Calculated properties

| compound | case | theory | remark | log10 of the relative uptake rate on W(110) versus SiO2 at 150 °C | log10 of the relative uptake rate on W(110) versus SiO2 at 250 °C | log10 of the relative uptake rate on W(110) versus SiO2 at 350 °C |
|---|---|---|---|---|---|---|
| bare W(110) vs. a-SiO2 (4.1 OH/nm²) | initial uptake of isopropoxodimethylaluminium after the inhibitor acetylacetone (enol) (100 Pa; a layer with a one-molecule gap in each cell wherever it stays), precursor partial pressure 10 Pa | transition-state theory on optB88-vdW//r2SCAN+rVV10 (no better than guessing on published processes) | r2SCAN+rVV10 missed its lab check on sticking probabilities; first steps on ideal surfaces, not a film's selectivity; one patch of a glass that a learned potential made; the reference surface relaxed to a lower form; the slab has a lower form; this approach missed its lab check on selectivity; uptake on SiO2 may be too high; uptake on W(110) may be too high | 0.0 | 0.0 | -0.2 |